Simulation summary

PBEsol ΔSCF on r2SCAN+rVV10 geometries gives a surface Hf atom (bonded to 5 O, and to Cl of the adsorbate; 0.9 Å below the adsorbate-free surface's top heavy atom; one of 2 alike) beside intact adsorbed AlCl3 on clean (001) face of HfO2 in the monoclinic phase (adsorbed at an areal density of 0.95/nm²) (remark: its lab check passed, but had no case like this; the surface is metastable, as it has a lower form; its calibration, in a metal, may not carry over; at best metastable, as a reacted form is lower; less sure for a transition metal in a compound) a binding energy Eb of the hafnium 4f7/2 level with respect to the vacuum level of the surface without adsorbates (calibrated to one measured line) of 21.90 eV.